Computed values

cubic BaSrInSbO₆ (space group F4̄3m); r2SCAN meta-GGA; V_zz(Ba) 0.00 ×10²¹ V/m²; V_zz(Sr) 0.00 ×10²¹ V/m²; V_zz(In) 0.00 ×10²¹ V/m²; V_zz(Sb) 0.00 ×10²¹ V/m²; V_zz(O) 10.2 ×10²¹ V/m²; (V_xx − V_yy)/V_zz at the O site 0.15
tetragonal TbNi₂Sb₂ (space group P4/nmm); r2SCAN meta-GGA; mean atomic volume 19 Å³/atom